First-principles data

cubic cobalt(II) oxide (space group Fm-3m)
functional: r²SCAN+U
μ0M: 0.00 T
energetic preference for ferromagnetism over the lowest-lying alternative ordering: -69 meV per magnetic atom